Simulation summary

compound	space group	method	remark	result
Ni7Si	Fm-3m	r²SCAN	the crystal is unstable	energy released in the reaction with solid sulfur 1.14 eV per S atom
B19 MoRh	Pmma	r²SCAN	-	energy released in the reaction with solid sulfur 1.47 eV per S atom; first-step sulfur uptake by weight of starting material 16.1 %
ZrCu$_2$P$_2$	P$\bar{3}$m1	r²SCAN	-	energy released in the reaction with solid sulfur 1.05 eV per S atom; first-step sulfur uptake by weight of starting material 22.9 %
CaCo2Si2	I4/mmm	r²SCAN	-	energy released in the reaction with solid sulfur 4.10 eV per S atom; first-step sulfur uptake by weight of starting material 15.0 %
FeCo$_2$B	Pnma	r²SCAN	the crystal is unstable	energy released in the reaction with solid sulfur 0.99 eV per S atom
RhCu$_7$	Fm$\bar{3}$m	r²SCAN	-	energy released in the reaction with solid sulfur 1.20 eV per S atom; first-step sulfur uptake by weight of starting material 5.2 %